Simulation summary

formula, symmetry, method, N(E) within ~0.4 eV of E_F [states/eV per atom], maximum spin magnetic moment on a single atom [Bohr magnetons]
W2MoReS8, P-6m2, DFT (LDA), 0.248, 0.000